S2Sb (C2/m, No. 12); strained cells' stresses (r2SCAN+rVV10); longitudinal modulus used as AMSET input: 54 GPa
Sn5Sb6 (P4/nmm); r2SCAN, from the Fermi surface; direction-averaged plasma frequency: 7.09 eV
Al6Co12MnZnZr6 (R-3, No. 148); PBEsol; shear modulus μ: 83 GPa; E: 214 GPa
CuSnY (P63mc, No. 186); r²SCAN; magnetic moment per atom: 0.00 μB/atom
LiMgCuGa (F-43m); r²SCAN; ρ: 4.77 g/cm³; E_hull (compound itself excluded from the hull): 27 meV per atom; E_coh: 2.75 eV atom⁻¹; density of states at the Fermi level: 0.22 per eV per atom
InGa3S4 (P3m1); HSE06; computed smallest valence-to-conduction band separation at the same k-point: 2.31 eV
Mg6Pd3Sn (P4/mmm, No. 123); r²SCAN; electrical resistivity due to phonon scattering at room temperature in the direction of highest conductivity, calculated with r²SCAN: 8.43 micro-ohm cm; r2SCAN electrical resistivity anisotropy ratio (max/min): 1.13; ρph(77 K) from Ziman's formula with r2SCAN: 1.68 micro-ohm cm; temperature coefficient of the phonon-limited resistivity at room temperature in r2SCAN: 0.352 % per K; r2SCAN Drude scattering time τ at room temperature: 12.7 fs; r2SCAN plasma frequency: 6.62 eV
MgN2Ta (P63/mmc, No. 194), (20-21)-oriented surface; r²SCAN; surface energy σ: 2.09 J/m²
Fe2O12TaW3 (P-1, No. 2); r²SCAN; shear modulus μ: 86 GPa; E: 226 GPa
La2Si2As2P3H (P21), temperature: 300; Boltzmann equation in r2SCAN; orientation-averaged phonon thermal conductivity at room temperature from r²SCAN Boltzmann transport calculations: 5.12 W/(m·K); r2SCAN phonon thermal conductivity κph in the direction of poorest heat conduction at room temperature: 2.33 W/(m·K); r2SCAN anisotropy ratio (max/min) of the lattice thermal conductivity κL at room temperature: 3.3; mean fractional phonon linewidth ⟨Γ/ω⟩ at room temperature from r²SCAN: 0.9 %; off-diagonal share of the lattice thermal conductivity at room temperature from r2SCAN Boltzmann transport: 3.69 %
B2TiW (Amm2, No. 38); r²SCAN; magnetic moment per atom: 0.00 μB/atom
AuBiBrK (P-3m1, No. 164); r²SCAN; mean atomic volume: 42.5 Å3/atom
TlAlSe3 (Cc); an optimally tuned hybrid (PBE-based); short-range HFX fraction αSR (tuned): 30.0 %; spread Ω of the Wannier function used in the optimal tuning: 2.59 Å²
HfWRe2N6 (C2221), temperature: 300; Boltzmann equation in PET-MAD, on a structure that the potential relaxed and DFT didn't; fractional contribution of the wave-like channel to κph at room temperature from the BTE using a machine-learning potential (MLP): 0.78 %; τ_4ph⁻¹/τ_tot⁻¹ for heat-carrying phonons at room temperature (machine-learned potential, Boltzmann equation): 5.3 %; phonon mean free path at 50% cumulative lattice thermal conductivity at room temperature (BTE, machine-learning potential): 54.0 nm; a-axis lattice thermal conductivity at room temperature (BTE, machine-learned potential): 26.29 W/(m·K); b-axis lattice thermal conductivity at room temperature (machine-learned interatomic potential, phonon BTE): 25.61 W/(m·K); κph ∥ c (300 K, BTE, ML potential): 10.29 W/(m·K)
Mg4NiO5 (P63/mmc, No. 194); r2SCAN+U; magnetic moment per atom: 0.00 μB/atom
ordered Hg0.25Cd0.5Zn0.25Se (I-42m, No. 121), temperature: 300; Boltzmann equation in r2SCAN+rVV10; orientation-averaged phonon thermal conductivity at room temperature from r²SCAN Boltzmann transport calculations: 1.34 W/(m·K); lattice thermal conductivity along the least conductive direction at room temperature (BTE, r2SCAN): 1.33 W/(m·K); κL anisotropy (max/min) at room temperature from the r²SCAN phonon BTE: 1.00; r2SCAN+vdW average phonon linewidth-to-frequency ratio at room temperature: 3.6 %; off-diagonal share of the lattice thermal conductivity at room temperature from r2SCAN Boltzmann transport: 8.11 %
CF10Hf3N2 (C2/m, No. 12); r2SCANh; ΔEf: -3.32 eV atom⁻¹
GeO8TiZr2 (I-42m, No. 121); r²SCAN; computed band-gap energy: 2.62 eV
In8O15Sn2 (C2/c, No. 15), wavelength: 633, thickness: 10; r²SCAN; reflectance difference between polarizations at 633 nm: 0 points; volume-normalized absorption cross-section of a small spherical particle in water, averaged over λ = 400–700 nm: 1.9 μm² per μm³; volume-normalized absorption cross-section of a small spherical particle in water, averaged over λ = 700–1350 nm: 35.3 μm² per μm³; average interband ε2 from 800 to 2500 nm: 0.7
BaGa2Si4 (Fddd, No. 70); r²SCAN; computed band-gap energy: 0.00 eV
La2MoO6 (I-42m, No. 121); r2SCANh; magnetic moment per atom: 0.00 μB/atom
Al4CaGe4MgZn4 (P-3m1, No. 164), pair: Ca Mg; a learned potential; energy cost of the most favorable two-atom site exchange from a machine learning interatomic potential, in cells relaxed by that potential and not by DFT: 0.15 eV; E(lowest other ordering) − E(crystal) from an ML potential (ML-relaxed cells without DFT relaxation, smallest cells only unless clearly negative in another): 2 meV per atom
HfPt2 (Fm-3m, No. 225); r²SCAN; magnetic moment per atom: 0.00 μB/atom
MgZnS2 (P-4m2); DD-r2SCANH with spin-orbit coupling; DD-r²SCANH Eg(min. direct) − Eg(fundamental): 0.00 eV